Within r2SCAN+U, CsRa2Co2F9 (R3m) is found to have an E_f of -3.22 eV per atom.
Within r²SCAN, Ti6AlC4 (Cmcm) is found to have an E_f of -0.84 eV per atom.
Within r²SCAN, Sr2Au3In4Sn (P-4m2) is found to have an E_f of -0.57 eV per atom.
Within r²SCAN, LaScSn (P4/nmm) is found to have an E_f of -0.78 eV per atom.
Zr6RuZn5 (Cmmm) was studied in r²SCAN, where its E_f equals -0.37 eV per atom.
Within r2SCAN+rVV10, K2ScUTe4 (P2/m) is found to have an E_f of -1.35 eV per atom.
Within r²SCAN, LaNb2Os2 (I4/mmm) is found to have an E_f of -0.27 eV per atom.
Within r2SCAN+rVV10, CoVSe2 (P-4m2) is found to have an E_f of -0.58 eV per atom.